DFT results

Formula & Case & Functional & Remark & log10 of the defect diffusivity in cm²/s, charge +2, 100 °C & log10 of the defect diffusivity in cm²/s, charge +2, 200 °C & log10 of the defect diffusivity in cm²/s, charge +2, 300 °C & log10 of the defect diffusivity in cm²/s, charge +2, 400 °C \\
\hline
missing oxygen atom in a low-density amorphous InGaZnO$_{4}$ network of 5.53 g/cm³ & 168-atom sample no. 1 & HSE06 + transition-state theory with r²SCAN prefactors & a learned potential made the glass; not checked against measurements & -21.0 & -16.9 & -14.2 & -12.4 \\